We ran DFT-PBEsol on Sn substituting for As in CuCoAs (space group P4/nmm) (1 in 8) and found that its substitutional energy is 0.6 eV.

When I replacing Te (I_Te) (next to 1 As and 2 Sb) in AsSbTe₃ (space group Pnma) (1 in 24) is calculated with MS1 (remark: doubtful: it includes the strain energy of another functional's geometry), the substitutional energy is 0.2 eV.